- Ru (P6_3/mmc, no. 194), randomly distributed Ag_Ru substitutional defects, concentration of 12.0 per 100 host sites: r²SCAN on PBEsol geometries approximate Ru share of the projected DOS at the Fermi level 95 %, approximate Ag share of the projected DOS at the Fermi level 5 %
- regular As-As bond near the Al2O3/As-terminated In0.5Ga0.5As(001) interface, 1.2 Å into the In0.5Ga0.5As from interface 2, the lower As-terminated (001) face of In0.5Ga0.5As against Al2O3, total charge 0, reaction: among the atoms of As-As + HF, a step that breaks As-H, As-As and Al-F and forms As-As, As-H, Al-O, Al-F, O-Al and Al-F: HISS (remark: one path at one site in one model; a more direct path may be much lower; not checked against measurements) activation barrier in the forward direction 1.24 eV, energy of the transition state relative to the final state 2.21 eV
- a free-standing (110) film of 6 cation layers cut from tetragonal (P42/nmc) Hf0.5Zr0.5O2, indexed on a 3.6 × 3.6 × 5.2 Å cell, Hf and Zr in alternate planes, with 1 H2O taken up on each face per 26 Å² cell: one-shot HSE06 on r²SCAN+rVV10 orbitals and geometries (remark: the same calculation in r2SCAN+rVV10 missed its lab check; the bare film is only metastable; it may have no barrier to the lower form; only metastable) [E(slab + n H2O) − E(bare slab) − n E(H2O)]/n -1.735 eV
- AuSn intermetallic (P6_3/mmc, no. 194), (0001) cleavage, NiAs prototype, cleavage through the 1.40 Å interlayer gap, complementary Sn and Au terminations: r2SCAN surface broken bond density Db 24.3 per nm², P-wave modulus perpendicular to the plane 151 GPa
- GaAs (gallium arsenide), interstitial silicon atom, charge state 0, 1×10²⁰ defects per cm³: r²SCAN + T-matrix and Boltzmann transport (remark: this method missed its lab check; its structure depends on the supercell's size) κL (300 K, massless defect, IFC perturbation only) 14.6 W/mK
- a-In–Ga–Zn–O with cation ratio In:Ga:Zn = 5:1:6, Zn atom (bonded to 4 O; 2.04 Å from the defect) at an O vacancy (charge 0; the missing O was bonded to 2 In and 2 Zn; nearest metals In at 1.8 Å, In at 1.9 Å, Zn at 2.0 Å, Zn at 2.6 Å and Ga at 3.7 Å): r2SCAN (remark: not checked against measurements; a learned potential made the glass; with the core hole its sign may differ) initial-state zinc 1s core-electron binding energy minus its mean value in the film without defects 0.20 eV, defect-induced initial-state shift in the Zn 1s binding energy of the same atom 0.28 eV
- Ti(CH3)Cl3(ads) → Ti(CH2)Cl3(ads) + H(ads) on Al-terminated Al3Ti(110), CH3CH(CH2)CH3-precovered at 3.6 nm⁻², surface cell area 1.4 nm²: r²SCAN+rVV10//rev-vdW-DF2 (remark: the same calculation in rev-vdW-DF2 missed its lab check on clean surfaces' barriers; a lower path may have been missed) ETS − EIS, with the adsorbed reactant as initial state 1.44 eV, ETS relative to the gas-phase reactant 0.89 eV
- InGaZnO4 (amorphous, 6.9 surface OH per nm²), surface O atom (bonded to Ga, and to Ta of the adsorbate; 0.6 Å above the adsorbate-free surface's top heavy atom) beside the adsorbed product of the step O-H* + O-Ta(NtBu)(NEt2)2* → (O)2Ta(NtBu)(NEt2)* + HNEt2 (earlier: Ta(NtBu)(NEt2)3 binds at O-H and loses NEt2 as HNEt2), coverage 0.86 × 10¹⁴ cm⁻²: PBEsol ΔSCF on r²SCAN+rVV10 geometries (remark: its lab check passed, but had no case like this; one small patch, and a learned potential made the glass; the surface is metastable, as it has a lower form; the product may have lower forms) EB(O 1s) (adsorbate-free surface E_vac = 0, calibrated to one experimental line) 534.76 eV, O 1s CLS relative to the substrate component 0.12 eV
- gas-phase proton-transfer reaction In(CH3)2(OH) + H2O → In(CH3)(OH)2 + CH4: PBE0-D3(BJ)//ωB97X-D3(BJ) (remark: the same calculation in ωB97M-V missed its lab check on activation energies) activation enthalpy at 298 K relative to the separated reactants on the singlet surface 52.1 kJ mol⁻¹
- rearranged amorphous SiO2 with F, recoil ejection of SiF from the surface, SiF with 3 Si-O bonds to the surface given a translational kick straight out along the normal, its Si starting 1.22 Å under the highest atom, in a 1.45 nm² cell at 0 K: r2SCAN (remark: not checked against measurements; a learned potential made the glass) rigid separation energy of neutral SiF from the surface (no atoms relaxed) 16.31 eV
- HfO2(-111) (monoclinic, clean surface), band of the symmetric C-H stretch of CH3 bonded to N (the lower in wavenumber of 2 such; 2 modes per cell) at the reacting site after the step SiMe2(NMe2)2 → SiMe2(NMe2)* + NMe2*, cell area 1.3 nm²: PBEsol (remark: such values missed their lab check in r2SCAN+rVV10; the product may have lower forms) intensity-weighted average harmonic wavenumber 2832 cm⁻¹
- amorphous In-Ga oxide (In:Ga = 2:1), In atom (bonded to 5 O and 1 H; to 6 O without the defect; 2.06 Å from the defect) at an O vacancy holding one H (charge +1; as H on metal; the missing O was bonded to 2 In and 1 Ga; nearest metals Ga at 1.9 Å, In at 2.1 Å, In at 2.2 Å, In at 3.4 Å and In at 3.6 Å): r2SCAN (remark: not checked against measurements; a learned potential made the glass; without the cell's charged background, about 0.2 eV higher per unit of positive charge; with the core hole its sign may differ) initial-state indium 1s core-electron binding energy minus its mean value in the film without defects 0.65 eV, defect-induced initial-state shift in the In 1s binding energy of the same atom 0.57 eV
- rocksalt TaC, V_Ta-mediated In_Ta diffusion, path: the lowest for long-range travel: RPBE (remark: not checked against measurements) migration barrier Em 5.04 eV
- TaAl3 intermetallic (I4/mmm, no. 139), D0₂₂, isotropic in-plane tension of (100), free to relax along the normal: r2SCAN (remark: not checked against measurements; approximate; only a few wavevectors were tested) ideal strength (true stress, limited by phonon instability) 15.9 GPa, biaxial engineering strain at first instability 8.3 %
- WSi2 (I4/mmm), He migration by the interstitial mechanism, in the fastest direction, within the (001) plane: RPBE + harmonic transition-state theory on rescaled r²SCAN geometries and vibrations (remark: not checked against measurements; most of the impurity would be trapped at vacancies, so a measured diffusivity would be lower) common logarithm of the diffusion constant in m² s⁻¹ at 100 °C -13.9, common logarithm of the diffusion constant in m² s⁻¹ at 400 °C -10.3, common logarithm of the diffusion constant in m² s⁻¹ at 800 °C -8.6, diffusion activation energy Q (from the slope of the Arrhenius plot at 400 °C) 0.60 eV, common logarithm of the diffusion frequency factor D₀ in m²/s at 400 °C -5.8
- gas-phase abstraction Al(CH3CH(CH3)O)(CH3)2 + Br → Al(CH3CH(CH3)O)(CH2)(CH3) + HBr: PBE0-D3(BJ)//ωB97X-D3(BJ) ΔH of reaction at 298 K 45.2 kJ mol⁻¹
- individual Co adatom on Ni(111) at +1.5% (tensile) in-plane biaxial strain: RPBE nearest-neighbour distance to Ni at the preferred adsorption site 2.29 Å, adatom z coordinate at its ground-state site, with the clean surface's topmost atom at z = 0 1.71 Å, net atomic charge from Bader analysis at the most stable site 0.17 e, abs(ms) of the adatom from Hirshfeld partitioning, lowest-energy adsorption site 2.22 Bohr magnetons, hcp-hollow energy minus fcc-hollow energy -0.029 eV
- scission of surface-bound NH2NH into surface-bound NH2 and NH on Ir(100): rev-vdW-DF2 dTS(N–N) of the breaking bond 1.95 Å, abs(ν_imag) at the TS, rigid slab 336 cm⁻¹, net Bader charge of the adsorbate at the transition state -0.40 e, ΔE_ZPE‡ for the forward reaction -0.10 eV
- (001)-oriented polar orthorhombic ZrO2 (space group Pca2_1) between short-circuited (110)-oriented tungsten electrodes, 8 cation planes thick, bcc W strained to fit the film, abrupt single-domain model, polarization counted from cubic fluorite, with 1/2 O added for each outermost cation at its top interface, polarized away from the top interface: LDA on r²SCAN+rVV10 geometries (remark: not checked against measurements) out-of-plane electric field E_film (negative if opposed to the polarization P) 2.1 MV/cm
- gas-phase reaction CH3CH2SH + SiCl(OSiH3)3 → HCl + Si(OSiH3)3(SCH2CH3), second reactant: a molecular model of a chloride; surface modeled: silica: transition-state theory with Eckart tunneling on PW6B95-D3(BJ)//ωB97X-D3(BJ) (remark: not checked against measurements) log₁₀[k∞(100 °C)/(cm³ molec⁻¹ s⁻¹)] -30.8, log₁₀[k∞(200 °C)/(cm³ molec⁻¹ s⁻¹)] -27.8, log₁₀[k∞(300 °C)/(cm³ molec⁻¹ s⁻¹)] -25.8, log₁₀[k∞(400 °C)/(cm³ molec⁻¹ s⁻¹)] -24.3
- TaN (tantalum nitride) (P-6m2, no. 187), free-standing (0001) nanofilm (thickness 0.72 nm), 5-atomic-layer slab, Ta termination on both surfaces, ordered H overlayer adsorbed on the upper one at a coverage of 6.7 atoms/nm²: PBEsol on rescaled r²SCAN geometries (remark: not checked against measurements) energy of adsorption per hydrogen atom from 1/2 H2, negative when bound, neglecting zero-point vibrations -1.46 eV
- amorphous In-Ga-O with In:Ga = 1:5, O atom (neighbours Ga at 1.91 Å (which has 5 O), In at 2.12 Å (6 O), In at 2.13 Å (5 O); 2.78 Å from the defect) at an O vacancy (charge 0; the missing O was bonded to 1 In and 2 Ga; nearest metals In at 1.5 Å, Ga at 1.8 Å, Ga at 2.5 Å, Ga at 3.4 Å and Ga at 3.7 Å): r²SCAN with a full core hole (remark: such values missed their lab check; a learned potential made the glass) change in oxygen K-edge X-ray absorption onset energy from that of the same atom without the defect -0.61 eV, defect-induced shift of the same atom's O K-edge absorption centroid 0.39 eV
- β-Si3N4(0001) functionalized with NH2 at 6.0/nm² and NH at 6.0/nm², band of the Si-C stretch of CH3 bonded to Si (mixed with the symmetric Si-N stretch of NH bonded to two Si; one mode per cell) at the reacting site after the step N-H* + SiMe3Cl → N-SiMe3* + HCl, cell area 1.5 nm²: r²SCAN+rVV10 (remark: the product may have lower forms; less sure, as it couples to atoms that were held) relative contribution of the named vibration to the band 36 %
- 4H-SiC, arsenic–fluorine complex (As_Si–F_i), 4H polytype, charge 0, on the Si site with 4 C at 1.88 to 1.89 Å, atom: As with 4 C at 1.93 to 1.95 Å, part of the defect: r2SCAN ground-state partial charge on arsenic from Bader analysis 1.28 e
- aqueous cleavage of the Si-Si bond of SiHF-Si on an edge of a ten-atom silicon cage capped with H, as on a (100) face (a cluster model of silicon), by F⁻ with NH4⁺, extra explicit H2O: 3, etchant: 1 mol/L, preassociated, mechanism: associative: ωB97M-V/C-PCM//B3LYP-D4 (remark: this method missed its lab check; in ωB97M-V/SMD it lies below a neighboring minimum, so is no barrier from that side) ΔG(TS3, Si–O formation) vs. separated reactants at 25 °C 48.8 kJ mol⁻¹
- Cp2MoH2/O3/H2 thermal ALD process for Mo on Mo(111), doses: 10 Pa for 2 s then 100 Pa for 10 s then 100 Pa for 10 s, with 5 s purges: a mean-field microkinetic model on rev-vdW-DF2 (worse than guessing on published processes) (remark: this model missed its lab check; the precursor already loosens a ligand as it lands; the model has no sink for the precursor's carbon, so any that stays limits growth; saturation is unsure, as dense layers rebuild the surface; rests on which adsorbates are assumed to crowd each other; the precursor may go on decomposing, so the real window may end far lower; the film may be impure; by-products leave only because the model's crowding weakens their binding) onset temperature of the ALD window in a scan from 50 to 400 °C 300 °C
- Σ5 (310)[001] symmetric tilt boundary in fcc Cu containing interstitial B, 40-site bicrystal, 3.6 Å wide at its narrowest, GBs every 12 Å, one B atom per 0.20 nm² of GB, strained along the GB normal at 0 K with lateral lattice constants fixed, ε = 0 at the pristine bicrystal length, positive = tensile: RPBE (remark: not fully relaxed) σn at ε = 19.5% 10.0 GPa, σn at ε = 21% 10.1 GPa
- ZrO2 (zirconium oxide) (Pca2_1, no. 29), polar o-phase (b < c < a setting), uniaxial tensile stress along [100], lateral stresses relaxed: r2SCAN minimum eigenvalue of the acoustic tensor at 4.4% tensile strain 41.0 GPa
- gas-phase proton-transfer reaction Ta(CH3)3Cl2 + HI → Ta(CH3)3ClI + HCl: transition-state theory with Eckart tunneling on ωB97M-V//ωB97X-D3(BJ) (remark: this method missed its lab check on rates) log₁₀[k∞(100 °C)/(cm³ molec⁻¹ s⁻¹)] -23.6, log₁₀[k∞(200 °C)/(cm³ molec⁻¹ s⁻¹)] -21.4, log₁₀[k∞(300 °C)/(cm³ molec⁻¹ s⁻¹)] -20.0, log₁₀[k∞(400 °C)/(cm³ molec⁻¹ s⁻¹)] -18.9
- Sb-for-S substitution in a freestanding 1T-phase PtS2 monolayer: HSE06 (remark: such sites, shapes and spins missed their lab check) distance from Sb to the nearest Pt atom, charge state q = +1 2.68 Å, Bader charge of Sb for the defect in charge state +1 0.84 e, total spin magnetisation (q = 0) 1 Bohr magnetons, distance from Sb to the nearest Pt atom, charge state q = 0 2.60 Å, Bader charge of Sb for the defect in charge state 0 0.78 e, total spin magnetisation (q = -1) 0.0 Bohr magnetons
- MgO (magnesium oxide), nickel on the magnesium site, charge -1, spin 1/2, about D2h symmetry, nucleus: Ni with 6 O at 2.15 to 2.26 Å, part of the defect and with the most spin: DD-PBE0 on HSE06 geometries (remark: transition-metal guests' couplings missed their lab check; much of the isotropic part may be the PAW potential's error; the orbital term is left out, and may be large) isotropic component of the nickel-61 hyperfine tensor 69.1 MHz
- dissociation of adsorbed Si3H8 into SiH3SiHSiH3* and H* on the Co/Si-terminated (100) surface of CoSi at an EtCp precoverage of 1.9 nm⁻², surface cell area 1.56 nm²: harmonic transition-state theory on r²SCAN+rVV10//rev-vdW-DF2 (remark: the same calculation in rev-vdW-DF2 missed its lab check on clean surfaces' barriers; it may split as it lands; the barrier may be too high, as the path starts above the reactants' lowest state; the slab's lower magnetic state isn't used) log10 of the forward rate constant in s⁻¹ at 200 °C 8.1, log10 of the forward rate constant in s⁻¹ at 300 °C 9.1, log10 of the forward rate constant in s⁻¹ at 400 °C 9.8